{"formula": "adsorbate-free Y₂O₃(111) in the bixbyite structure", "case": "surface Y atom (bonded to 5 O, and to Br of the adsorbate; 0.9 Å below the adsorbate-free surface's top heavy atom; one of 3 alike) beside reacted HBr (split into Br (on Y) and H (on O)), surface concentration Γ = 0.52 nm⁻²", "xc": "r²SCAN+rVV10", "remark": "other products may be lower", "smallest bond length d(Y–O) [Å]": 2.17, "max. Y-O bond distance [Å]": 2.36, "Y–Br bond length to the adsorbate [Å]": 3.09}